Simulation summary

crystal	space group	case	measured	theory	remark	result
Au$_{2}$ZnSiTe$_{4}$	I-4, #82	-	-	B1WC	-	calculated bandgap energy 0.70 eV
BaMgO$_{2}$	P4/nmm, #129	-	-	r2SCAN	-	electron effective mass m* 0.52 mₑ
cubic SrSi$_{2}$	-	-	bulk modulus 50.3 GPa (SrSi2 type)	r2SCAN	-	incompressibility 64 GPa
B2 PdIn	-	+2.25% uniaxial strain along [111]	-	r2SCAN	-	lowest optical phonon frequency at Γ (imaginary shown as negative) 120.2 1/cm
RbLaSnBr$_{6}$	P312, #149	+2% biaxial strain in the (11-20) plane	-	r2SCAN	without LO-TO splitting	highest Γ-point phonon frequency 164 1/cm
Lu$_{2}$GaTe	R-3m, #166	-	-	PBEsol	-	elastic constant C$_{13}$ 52.96 GPa; elastic constant C$_{33}$ 112.5 GPa; elastic constant C$_{44}$ 61.61 GPa; Drude plasma energy ħω_p averaged over directions 3.643 eV; ω$_{p}$ (basal plane) 4.120 eV; ω$_{p}$ ∥ c 2.425 eV
GaAlB2N4	R3m	-	-	PBEsol	-	hole conductivity effective mass (directional harmonic mean) 0.633 mₑ; shear modulus (VRH average) 135.4 GPa; E$_{VRH}$ 344.5 GPa; elastic constant C$_{11}$ 414.8 GPa; elastic constant C$_{12}$ 175.0 GPa
YSc$_{2}$GaN$_{4}$	Pm, #6	-	-	r2SCAN	doubtful	electron effective mass m* 0.40 mₑ
Ga$_{3}$NAs$_{2}$	Imm2, #44	-	-	optB88-vdW	-	cell volume per atom 19.5 A^3/atom
Sc6As3TeSe2	C2/m	-	-	PBEsol	-	ΔE$_{f}$ -1.51 eV atom⁻¹
Mg3Au2Ag3	P-62m	-	-	SevenNet-0 (machine-learned potential)	-	elastic constant C$_{44}$ 20.27 GPa; Poisson's ratio from the Hill-averaged bulk and shear moduli 0.369; longitudinal sound velocity v$_{l}$ (polycrystalline) 3.295 km/s; transverse wave speed c$_{T}$ in a polycrystalline solid 1.501 km/s; Debye temperature from elastic constants 188.7 K
In$_{3}$Al$_{2}$P$_{3}$As$_{2}$	Imm2, #44	-	-	HSE06	-	calculated bandgap energy 1.59 eV